First-principles data

Q: What does HSE06 give for an O-decorated As vacancy near the Al₂O₃ interface on the Ga-terminated GaAs(001) surface (GaAs side, 1.7 Å from interface 1, i.e. the upper (001) face of GaAs with cation termination meeting Al₂O₃) (remark: one site in one model; the defect moves or rebonds away from this site; includes a wider rearrangement of the stack; a lower state of another sort isn't counted; not checked against measurements)?
A: The binding energy of O relative to a free O atom (positive if bound), charge state +1 before and after binding is 5.79 eV, the binding energy of O in the p-type limit (E_F at the GaAs VBM, free-atom reference, positive if bound) is 5.79 eV and the energy cost of removing the bound O as a free atom with E_F at mid-gap of GaAs is 5.79 eV.

Q: What does r²SCAN give for a dangling bond on a Ga atom bonded to three N, with O added, near the interface of Al₂SiO₅ on GaN(0001) (d = 0.8 Å into GaN, interface 1: Ga-polar GaN(0001)/Al₂SiO₅) (remark: one site in one model; the site was built around H, so may be tight; a lower structure may be missing; the passivant also bonds to other atoms; not checked against measurements)?
A: The binding energy of O relative to a free O atom (positive if bound), charge state +1 before and after binding is 2.29 eV and the binding energy of O in the p-type limit (E_F at the GaN VBM, free-atom reference, positive if bound) is 2.29 eV.